Simulation summary

Within RPBE + Boltzmann transport, LiIr3 [Imm2] (remark: the same calculation in r2SCAN missed its lab check) is found to have an a-axis phonon-limited resistivity at 295 K of 10.5 micro-ohm cm, an electron-phonon resistivity at 295 K along [010] of 26.4 micro-ohm cm, a ρc(295 K), phonon-limited of 19.2 micro-ohm cm and a direction-averaged phonon-limited resistivity at 295 K of 16.2 micro-ohm cm.

Within RPBE + Boltzmann transport, full-Heusler Au2ScAl (remark: the same calculation in r2SCAN missed its lab check; the phonons aren't converged; the lattice has imaginary phonons at 295 K in one or more functionals) is found to have a resistivity due to electron-phonon scattering at 295 K of 33.4 micro-ohm cm and a resistivity due to electron-phonon scattering at 373 K of 41.8 micro-ohm cm.